{"compound": "gas-phase ligand-exchange reaction AlF3 + SiH3N(CH3)2 → Al(N(CH3)2)F2 + SiH3F", "method": "PW6B95-D3(BJ)//ωB97X-D3(BJ)", "remark": "not checked against measurements", "reaction enthalpy at 298 K [kJ/mol]": -1.1}
{"compound": "gas-phase reaction Al(acac)Cl2 → Al(acac)Cl + Cl", "system": "acac: acetylacetonate", "method": "rev-vdW-DF2//PBE0-D3(BJ)", "remark": "not checked against measurements", "reaction enthalpy at 298 K [kJ/mol]": 509.6}
{"compound": "gas-phase ligand exchange AlH(CH3)2 + AlH3 → AlH2(CH3) + AlH2(CH3)", "method": "PW6B95-D3(BJ)//ωB97X-D3(BJ)", "remark": "not checked against measurements", "reaction enthalpy at 298 K [kJ/mol]": -0.4}
{"compound": "the gas-phase reaction SnH3(OMe) → SnH2 + MeOH", "method": "r²SCAN-D4//PBE0-D3(BJ)", "remark": "not checked against measurements", "reaction enthalpy at 298 K [kJ/mol]": 103.6}